According to mBJ, ordered Cd0.75Hg0.25S in R3m, #160 has a calculated E_g of 1.7 eV.